r2SCAN on HSE06 geometries run on HfO2 (Pca21), La on Hf's site next to Ta on Hf's site, charge -3, spin 1/2, about C1 symmetry, nucleus: O with 1 Ta at 2.00 Å, 1 Hf at 2.04 Å and 1 La at 2.45 Å, 2.0 Å from the atom with the most spin (remark: the electron may be partly the host's own) finished: oxygen-17 quadrupole coupling constant (QCC) = 1.95 MHz, spin density integrated over the atom's Voronoi cell = 0.059 electrons
HSE06 ΔSCF on r2SCAN+rVV10 geometries run on Si(100)-(2×1), with one F on each dimer atom, Cl atom (bonded to Ta; Cl-Ta 2.37 Å; one of 4 alike) of intact adsorbed TaCl5, coverage 0.85 per nm² (remark: its lab check passed, but had no case like this) finished: E_B(Cl 2p3/2) (adsorbate-free surface E_vac = 0, calibrated to one experimental line) = 204.78 eV
HSE06 run on ordered In0.25Al0.75P (P-43m), Er on the In site, ordered compound, μ_i set to the pure elements (remark: the guest's 4f shell is frozen; not checked against measurements) finished: E_form (E_F at midgap) = -0.93 eV, equilibrium charge state for a mid-gap Fermi level = 0.00 e, formation energy in the 0 charge state with the Fermi level at the valence band maximum = -0.93 eV
r²SCAN run on indium zinc oxide (amorphous, 1 In per 5 Zn), Zn atom (bonded to 4 O; 3.87 Å from the defect) (the higher in shift of 2 such) at interstitial H (charge +1; as a hydroxyl; nearest metals Zn at 2.4 Å, Zn at 2.4 Å, Zn at 2.6 Å, Zn at 2.6 Å and In at 2.7 Å) (remark: not checked against measurements; a learned potential made the glass; without the cell's charged background, about 0.2 eV higher per unit of positive charge; with the core hole its sign may differ) finished: initial-state Zn 1s core-level binding energy shift relative to the Zn average in the defect-free film = 0.07 eV, defect-induced initial-state shift in the Zn 1s binding energy of the same atom = 0.15 eV
DD-PBE0 on HSE06 geometries run on monoclinic ZrO2 (P21/c), Ga on Zr's site next to Nb on Zr's site, charge -1, spin 1/2, about C1 symmetry, nucleus: Zr with 7 O at 2.06 to 2.27 Å, 3.43 Å from the atom with the most spin (remark: not checked against measurements) finished: ⁹¹Zr quadrupole coupling constant C_Q = -23.2 MHz
r2SCAN-D4//ωB97X-D3(BJ) run on gas-phase reaction Si(OCH3)4 + HI → SiI(OCH3)3 + CH3OH finished: enthalpy change from reactants to products at 298 K = 30.7 kJ mol⁻¹
r2SCAN+rVV10 run on amorphous phase of GeSe, reaction Ge-Ge + H2 → Ge-H + H-Ge of one molecule with one Ge-Ge bond, at the TS, representative 2.55 Å Ge–Ge bond, attacked Ge with 2 Se + 2 Ge neighbours, leaving Ge with 3 Se + 1 Ge neighbours at 105°, 115°, 132° to the bond (remark: a learned potential made the glass; other bonds change too; a higher saddle may lie on the way) finished: QTAIM charge of the attacked Ge center = 0.73 e, net Bader charge on the departing Ge = 0.82 e, AIM charge on the attacking hydrogen atom from the reactant molecule = -0.15 e, Bader charge q(H) of the transferred atom = -0.02 e
r2SCAN on r2SCAN+rVV10 geometries run on 2H-phase MoS2 (P63/mmc) with 3.12% Ta-for-Mo substitution (dopant concentration 5.8×10²⁰ cm⁻³), periodically doped bulk layered solid, neutral dopants, cell held at the pristine r2SCAN+rVV10 size and shape, no spin-orbit interaction (remark: not checked against measurements) finished: no. of itinerant holes per dopant atom = 1
ωB97M-V/SMD//B3LYP-D4 run on the aqueous cleavage of the Mo-O bond of MoO2(OH)-OMoO2OH (a cluster model of MoO3) by H3PO4, no further explicit waters, etchant at 1 mol/L, a path on which the metal first binds the new group (remark: this method missed its lab check; includes the metal's uptake of water; the metal may hold too few waters; forms with a further bridge, which can be much lower, were left out) finished: product complex (PC) electronic energy relative to infinitely separated reactants = -44.6 kJ mol⁻¹
ωB97M-V/C-PCM//B3LYP-D4 run on Zr-O bond breaking by H3PO4(aq) in ZrO2 modeled as a Zr(OH)3-OZr(OH)3 cluster, 2 additional explicit water molecules, 1 M etchant, alternative to the lowest pathway found, incoming group binds to the metal first (remark: this method missed its lab check; the metal has fewer neighbors than in many solids, so may react far more easily than its film; the metal may hold too few waters; ωB97M-V's barriers on metals are below measured ones; forms with a further bridge, which can be much lower, were left out) finished: Gibbs free energy barrier at 25 °C (largest rise from the reactants or any preceding minimum) = 96.5 kJ mol⁻¹
r2SCAN+rVV10 run on one Ne atom on free-standing monovacancy (V_C) graphene, physically adsorbed finished: perpendicular distance to the sheet mid-plane = 2.94 Å, radial distance from the surface normal through the defect centre = 0.46 Å, Bader net charge Q_Ne = -0.01 e, distance d(Ne–C) from the guest Ne to the sheet's closest C = 3.17 Å, maximum displacement of the membrane atoms = 0.01 Å, total spin magnetic moment = 2 μB
r²SCAN run on gallium zinc oxide (amorphous, 1 Ga per 1 Zn), Zn atom (bonded to 4 O; 3.90 Å from the defect) (the higher in coupling of 2 such) at an O vacancy (charge 0; the missing O was bonded to 1 Ga and 3 Zn; nearest metals Zn at 1.4 Å, Zn at 1.8 Å, Zn at 2.1 Å, Ga at 2.2 Å and Ga at 3.5 Å) (remark: such values missed their lab check; a learned potential made the glass) finished: zinc-67 quadrupolar coupling C_Q = 27.5 MHz, η (EFG) = 0.85
r2SCAN-D4/SMD//B3LYP-D4 with 12 explicit outer waters run on ligand exchange [Ga(C5H7O2)(H2O)4]²⁺ + C5H7O2⁻ ⇄ [Ga(C5H7O2)2(H2O)2]⁺ + 2 H2O in aqueous medium, ligand, in any protonation state: acetylacetonate (remark: the same calculation in ωB97M-V/SMD missed its lab check; the method's mean absolute error on like measurements is 2.9 log units) finished: log10 of the association constant at 25 °C = 10.4
HISS run on H_i in the interfacial region of GeO2 on Ge(001), 0.3 Å from interface 2 in a-GeO2, bonded to 1 O for q = +1 and to 1 Ge for q = -1 (remark: one site in one model; one charge is only metastable; its rebonding leaves an atom further out short of a bond; the same calculation in HSE06 missed its lab check) finished: (+1/0) charge transition level above the Ge VBM = 1.58 eV, (+1/-1) charge transition level above the Ge VBM = 1.09 eV
r²SCAN run on a-InGaZnO (In:Ga:Zn = 1:2:1), Zn atom (bonded to 4 O; 3.45 Å from the defect) at an O vacancy holding one H (charge +1; as H on metal; the missing O was bonded to 1 In and 2 Ga; nearest metals Ga at 1.6 Å, Ga at 2.8 Å, In at 2.8 Å, In at 2.9 Å and Zn at 3.2 Å) (remark: such values missed their lab check; a learned potential made the glass) finished: zinc-67 quadrupolar coupling C_Q = 25.0 MHz, η (EFG) = 0.20
LAK on r2SCAN geometries run on a-InGaZnO (In:Ga:Zn = 4:1:1), O atom (bonded to 3 In and 1 Zn; 2.67 Å from the defect) at interstitial H (charge +1; as a hydroxyl; nearest metals Zn at 2.4 Å, Ga at 2.5 Å, In at 2.6 Å, In at 2.8 Å and In at 2.9 Å) (remark: such values missed their lab check; a learned potential made the glass) finished: C_Q(¹⁷O) = -1.51 MHz
rev-vdW-DF2 run on SiH adsorbed on Si-terminated Mo3Si(110) precovered with 17.7 F per nm², 1.35 nm² cell (remark: this method missed its lab check on clean surfaces; the surface itself rearranges; the layer rearranges into a higher form than its reference, and a lower one may exist; an adsorbed state may be short-lived) finished: reaction energy of formation from gaseous SiH4 and gaseous H2 = 1.76 eV, ΔE_ads relative to the clean surface (positive = weaker adsorption) = 2.44 eV
r2SCAN+rVV10 run on one P atom on freestanding h-BN monolayer with a 6-atom vacancy cluster (one hexagon) (remark: barely checked against measurements) finished: atomic binding energy at the strongest binding site (free-atom reference, exothermic positive) = 5.53 eV, relative stability vs an adatom on the pristine sheet at the deepest site (negative = more stable) = -5.39 eV
PBEsol ΔSCF on r2SCAN+rVV10 geometries run on bare Ge(100), with buckled dimers (p(2×2)), C atom (bonded to H and 2 C, and to Ge of the surface) of intact adsorbed MgCp2, coverage 0.78 per nm² (remark: not checked against measurements; partly dissociated, with a bond stretched by over 18%) finished: C 1s core-level shift with respect to C bound to H, 2 C and Mg in gas-phase magnesocene = -0.78 eV
r2SCAN ΔSCF on r2SCAN+rVV10 geometries run on bare (100) face of TiN, Br atom (bonded to Ti, and to Ti of the surface; one of 4 alike) of intact adsorbed TiBr4, surface coverage 0.86 nm⁻² (remark: not checked against measurements) finished: Br 3d5/2 binding energy shift relative to Br bonded to Ti in gas-phase TiBr4 (work function of the adsorbate-free surface added) = -3.88 eV, Br 3d5/2 BE shift, initial-state part (adsorbate-free surface WF added, reference: Br bonded to Ti in gas-phase TiBr4) = -1.94 eV, electronic relaxation part of the work-function-corrected bromine 3d5/2 XPS shift vs. Br attached to Ti in TiBr4 vapour (Φ of the adsorbate-free surface added) = -1.94 eV
HSE06 run on O_i near the a-HfO2/a-InGaZn4O7 interface, d = 1.6 Å from interface 2 into the a-HfO2, bonded to 1 O (charge +2), bonded to 1 Hf, 1 In and 2 Zn (charge -2) (remark: one site in one model; the defect moves or rebonds away from this site; its depth differs with its charge; this method missed its lab check) finished: Fermi-contact term A_iso for O-17, atom of highest spin density, q = -1 = -86.6 MHz
r2SCAN+rVV10 run on (0001)-oriented α-Al2O3 with its surface hydroxylated to 15.3 bridging OH per nm², F atom (in a molecule with no bond to the surface; bonded to H; accepting 2 H bonds from O, donating an H bond to O) of intact adsorbed HF, surface coverage 0.73 nm⁻² finished: internuclear distance of the fluorine-hydrogen bond = 1.02 Å, minimum H-to-acceptor distance in H-bonds accepted from oxygen donors = 1.97 Å, donated H-bond length (H···O) = 1.38 Å, vertical distance above the highest heavy atom of the adsorbate-free surface = 2.1 Å
optB88-vdW//rev-vdW-DF2 run on SiH2I2 on a ScSi(010) surface terminated by both Sc and Si atoms (indexed with c < a < b) (remark: the same calculation in rev-vdW-DF2 missed its lab check; an adsorbate has partly split; some starts fell apart, so it may be short-lived) finished: E_ads (negative if bound) = -3.42 eV, formation energy referenced to gas-phase HI, SiH4 and H2 = -4.79 eV
r²SCAN run on Mn replacing Ti at the (113) twin boundary in C54-phase TiSi2, substituted atom: Ti, distance to boundary plane: 1.2 Å, area per solute: 0.72 nm², axis convention: a < b < c (remark: not checked against measurements) finished: solute binding energy relative to a substitutional site in bulk TiSi2, negative if bound = -0.98 eV
harmonic transition-state theory on r2SCAN+rVV10//rev-vdW-DF2 run on reaction Ni(tmeda)Cl2* → Ni(tmeda)Cl* + Cl* on Ni/Si-terminated NiSi(111) precovered with 2.6 Si per nm², 1.54 nm² cell, tmeda: tetramethylethylenediamine (remark: the same calculation in rev-vdW-DF2 missed its lab check on clean surfaces' barriers; an adsorbed state may be short-lived; the surface itself rearranges; may be too fast, as any rise to the separated fragments isn't counted; may be bound too weakly, as this method favours another spin; further bonds break past the saddle) finished: log₁₀ of the forward rate constant k_f (s⁻¹) at 200 °C = 10.2, log₁₀ of the forward rate constant k_f (s⁻¹) at 300 °C = 10.5, log₁₀ of the forward rate constant k_f (s⁻¹) at 400 °C = 10.8
r²SCAN run on Ru (hcp) sigma-7 (21-30)[0001] symmetric tilt boundary containing Y, Ru substitutional site, 2.7 Å off the boundary plane, 1 solute/0.61 nm² (remark: this method missed its lab check) finished: solute segregation energy, referenced to a substitutional site in bulk Ru (negative values favour segregation) = -2.36 eV
r²SCAN run on amorphous In-Ga oxide (In:Ga = 2:1), O atom (bonded to 2 In and 1 Ga; 2.49 Å from the defect) at interstitial H (charge -1; as H on metal; nearest metals In at 1.7 Å, Ga at 2.6 Å, In at 2.8 Å, In at 3.0 Å and In at 3.4 Å) (remark: not checked against measurements; a learned potential made the glass; usually not the lowest form at this charge; includes a lasting rearrangement of the glass; without the cell's charged background, about 0.2 eV higher per unit of positive charge; with the core hole its sign may differ) finished: initial-state O 1s core-level binding energy shift relative to the O average in the defect-free film = 0.27 eV, defect-induced initial-state shift in the O 1s binding energy of the same atom = -0.06 eV
HISS run on 4H-silicon carbide, Cl-vacancy pair (ClC–VSi), hk configuration, C(h) and Si(k) sites, total magnetic moment 2 μ_B for q = +1 and 1 μ_B for q = 0 (remark: the spin is unsure; such barriers missed their lab check, and real ones can be far lower) finished: electron capture barrier from Marcus theory (initial charge state +1) = 1.14 eV, Marcus-theory energy barrier to hole capture, initial charge 0 = 1.15 eV
optB88-vdW on rev-vdW-DF2 geometries run on bare Pt(111), ordered monolayer of the sulfonic acid C8H18O3S (R-SO3H → RSO3* + ½ H2, R = octyl), 4.28 molecules per nm², 2 per cell (remark: this kind of calculation missed its lab check; such changes were mostly too negative; noisy by about 0.05 eV; includes a rearrangement of the surface) finished: WF shift vs. uncoated substrate = -1.48 eV
RPBE run on Pd2/Ir(111), most favorable adsorption geometry found, cluster unreacted with the surface (remark: the same calculation in r2SCAN+rVV10 missed its lab check; this method wrongly makes the bulk metal magnetic) finished: energy per metal atom referenced to the bulk phase of the metal = 0.11 eV
r2SCAN+rVV10 run on low-cristobalite SiO2(101) (single-silanol coverage: 4.9 nm⁻²), band of the bend of OH bonded to Si (mixed with the Si-O stretch of OH bonded to Si; the 2nd highest in wavenumber of 3 such; one mode per cell) at the reacting site before the step Zr-O-H* + HfCl4 → Zr-O-HfCl3* + HCl (earlier: ZrCl4 binds at O-H and loses Cl as HCl, then H2O replaces the grafted group's Cl with OH, releasing HCl (three times)), cell area 1.6 nm² finished: relative contribution of the named vibration to the band = 51 %
TASK on r2SCAN geometries run on cubic SrTiO3 (Pm-3m) doped with W on 6.25% of the Ti sites (1.0×10²¹ cm⁻³), periodic neutral impurities, r2SCAN lattice of the undoped host, spin-orbit coupling neglected (remark: not checked against measurements) finished: shift with doping of the lowest-lying state of the split conduction band minimum (CBM) = -0.038 eV, spectral weight of the lowest CBM-derived level = 79 %, shift of the second-lowest split CBM level upon doping = 0.190 eV, spectral weight of the second-lowest level formed by splitting of the conduction band edge E_c = 18 %